First-principles data

Calculations on trigonal ordered Ga₀.₅Al₀.₅N (P3m1, trigonal) (-1.5% biaxial strain parallel to (112̄0)) with PET-OMat-S (machine-learned potential) yield a mean atomic volume of 11.0 Å3/atom.
Calculations on Nb2CuCo (P4/mmm) (-2% uniaxial strain along [110]) with DFT-PBE yield a mean atomic volume of 14.6 Å3/atom.
Calculations on monoclinic Ge₃Se₂O₄ (C2, monoclinic) with WC yield a mean atomic volume of 19.3 Å3/atom.
With DFT-PBE, we obtain for trigonal Cd₃S₂Te (P3m1, trigonal) (-3% biaxial strain parallel to (0001)) a mean atomic volume of 27.9 Å3/atom.
With DFT-PBEsol, we obtain for tetragonal ScSr₂NbO₆ (P4/mmm, tetragonal) a mean atomic volume of 13.1 Å3/atom.
With SevenNet-l3i5+D3(BJ) (machine-learned potential), we obtain for In4TeSeS2 (P3m1) a mean atomic volume of 29.7 Å3/atom.
Calculations on SiSn (Pm-3m) with MACE-MPA-0 (machine-learned potential) yield a mean atomic volume of 21.4 Å3/atom.
Calculations on tetragonal MgTaNbO₆ (P4̄2₁m, tetragonal) (-3.6% biaxial strain parallel to (001)) with DFT-PBEsol yield a mean atomic volume of 10.9 Å3/atom.
With PET-OMAD-S (machine-learned potential), we obtain for monoclinic Nb₂CN (C2/m, monoclinic) a mean atomic volume of 10.8 Å3/atom.
With DFT-PBEsol, we obtain for hexagonal KYCu₁₀ (P6/mmm, hexagonal) a mean atomic volume of 14.7 Å3/atom.
Calculations on monoclinic Ge₄S₂SeTe (Pm, monoclinic) with optB88-vdW yield a mean atomic volume of 25.4 Å3/atom.
With r2SCAN+D4, we obtain for cubic LiMg₂Ag (Fm3̄m, cubic) (+1.5% axial strain in the [111] direction) a mean atomic volume of 18.2 Å3/atom.